Simulation summary

When those unreacted N-H bonds that were held in place (15 per cell) around the step Mo(CO)6 → Mo(CO)5* + CO on β-Si3N4(0001) surface terminated with 6.0 NH2 and 6.0 NH per nm² (cell area 1.5 nm²) is calculated with finite-field PBEsol (remark: not checked against measurements; the product may have lower forms; each bond is taken as a local mode), the post-reaction IR intensity summed over their stretching modes, with the field perpendicular to the surface is 148 km/mol. We ran RPBE//r2SCAN+rVV10 on the ligand transfer Cl* + BBr3 → Br* + BClBr2, which hands Br to a top Mg atom (originally bonded to 5 Cl) on MgCl2(10-14) (1.56 nm² surface cell) (remark: r2SCAN+rVV10 missed its lab check on barriers; a lower path may exist; the saddle may be that of another motion) and found that its transition-state energy relative to the initial state of the path is 0.91 eV, its saddle-point energy relative to the separated reactants is 1.18 eV, its backward barrier from the adsorbed product state is 1.05 eV and its largest cumulative energy rise from any state to a later one on the reaction and desorption pathway is 1.18 eV. When a carbon–chlorine defect pair (C_O–Cl_O) in alpha-aluminum oxide in R-3c (charge 0, spin 1/2, about C1 symmetry, nucleus: Al with 5 O at 1.89 to 2.06 Å and 1 C at 1.91 Å, 1.91 Å from the atom with the most spin) is calculated with r2SCAN on HSE06 geometries, the ²⁷Al nuclear quadrupole coupling constant (NQCC) is -13.7 MHz and the site spin magnetisation (Voronoi-cell integration) is 0.012 electrons. We ran HSE06 on r2SCAN geometries on cubic diamond (Fd-3m) with 0.781% substitution of C by Ga (dopant density 1.4×10²¹ cm⁻³) (periodically doped with neutral impurities, r2SCAN cell parameters from before doping, excluding SOC) (remark: not checked against measurements; unreliable, as the coarse k-mesh may polarize the carriers falsely; its carriers are neither clearly free nor bound) and found that its spin magnetic moment per dopant atom is 1 μB, its local magnetic moment of Ga is 0.15 μB and its spin magnetic moment on the atoms coordinating Ga is 0.30 μB. When Br at a vacancy trap on the Co sublattice of cobalt monosilicide (CoSi) in P213 (Br adjacent to 7 Si and 6 Co, including the cost of creating the Co vacancy, relative to gas-phase Br2 and pure cobalt) is calculated with PBEsol on rescaled r2SCAN geometries (remark: not checked against measurements), the solution energy without ZPE correction is 7.55 eV and the heat of solution with the ZPE correction calculated in r2SCAN is 7.57 eV. We ran r2SCAN on HSE06 geometries on a carbon–magnesium defect pair (C_O–Mg_Hf) in ordered Hf0.5Zr0.5O2 in Pc (polar orthorhombic phase, Hf and Zr in alternate (001) planes, charge -1, spin 1/2, on the O site with 2 Hf and 1 Zr at a mean 2.11 Å, about C1 symmetry, nucleus: C with 1 O at 1.40 Å, 1 Hf at 2.21 Å, 2 Zr at 2.31 to 2.54 Å and 1 Mg at 2.33 Å, part of the defect and with the most spin) and found that its site spin magnetisation (Voronoi-cell integration) is 0.611 electrons. We ran r2SCAN+rVV10//rev-vdW-DF2 on the reaction Si2Cl6* → SiCl2SiCl3* + Cl* on Ni-terminated δ-Ni2Si(100) (axes b < a < c) precovered with 1.9 CH2CHCH2 per nm² (surface cell area 1.05 nm²) (remark: the same calculation in rev-vdW-DF2 missed its lab check on clean surfaces' barriers; the saddle is mainly another motion than the bond's breaking; the clean surface's value is doubtful) and found that its ΔΔE_TS (covered − clean, each vs. gas phase) is 0.07 eV. When a C atom (in a molecule with no bond to the surface; bonded to 3 H and C; one of 6 alike) of intact adsorbed Mo(NtBu)2(NMe2)2 on silylated SiO2 (α-cristobalite, (101) face) with 2.4 –OSi(CH₃)₃ and 2.4 residual OH per nm² (adsorbed at an areal density of 0.61/nm²) is calculated with r2SCAN+rVV10 (remark: one of several forms of this termination), the bonded C–H distance is 1.09 angstrom, the bond distance R(C–C) is 1.53 angstrom and the vertical distance above the highest heavy atom of the adsorbate-free surface is 3.3 angstrom. We ran rev-vdW-DF2 on arsenic replacing one titanium atom 1.0 Å below the silicon-terminated (021) face of C49-TiSi2 (a < c < b, off-site As after relaxation) (remark: this method missed its lab check on pure metals; the real surface would probably be partly covered by its own adatoms) and found that its ΔE_sub (As from AsH3(g) − 3/2 H2(g), Ti to Ti(s)) is 1.69 eV. When breakdown of CH3C(O)2CHC(C)O already adsorbed on iridium (100) into CH3C(O)O* and CHC(C)O* is calculated with rev-vdW-DF2, the C···C distance in the TS, breaking bond is 2.04 angstrom, the imaginary frequency of the transition state (magnitude, rigid slab) is 526 cm-1, the net charge on the adsorbate at the saddle point (Bader partitioning) is -1.23 e and the ZPE(TS) − ZPE(reactant state) is -0.07 eV. When perovskite SrTiO3 with 1 In for Ti and 1 F for O in 8 formula units (lowest arrangement found, stress-free, space group P1, pseudocubic axes a ≤ b ≤ c) is calculated with r2SCAN+rVV10 (remark: this method missed its lab check; the cell is polar, so this may be a frozen ferroelectric's response; omits the quantum motion that keeps real SrTiO3 non-polar), the soft-mode frequency ωs in the c direction is 217 cm-1. When CH3NCH2 on Mo3Si(110) with Si termination and an C precoverage of 8.9 per nm² (surface cell area 1.35 nm²) is calculated with optB88-vdW//rev-vdW-DF2 (remark: the same calculation in rev-vdW-DF2 missed its lab check on clean surfaces; the surface itself rearranges; may include a further rebuilding of the surface), the adsorption energy (negative values indicate binding) is -1.54 eV and the change in adsorption energy relative to the clean surface (positive = weaker binding) is 0.12 eV.